First-principles data

Zr2SiN4 (Fd-3m) / DFT (r2SCAN) / ρ: 5.351 g/cm^3 / mean nearest-neighbour (NN) spacing: 1.937 Å / a-axis lattice constant: 8.714 Å / average Zr-site bond length (6 nearest neighbors): 2.214 Å
Pd4GeSi3 (Pm), under biaxial strain of -2% in the (010) plane / DFT (r2SCAN) / density of electronic states g(E) within roughly 0.2 eV on either side of the Fermi level: 0.217 states/eV per atom / strain energy per atom: 7.525 meV/atom / direction-averaged in-plane stress σ_ip (positive for tension): -4.007 GPa
Zr2TiSiO8 (Cmm2) / PBE+U (remark: without LO-TO splitting) / maximum zone-center phonon frequency (no LO-TO splitting): 789 1/cm
Ge2TeSe (P4/mmm) / r2SCAN+rVV10 / volume per atom: 24.2 Å³ per atom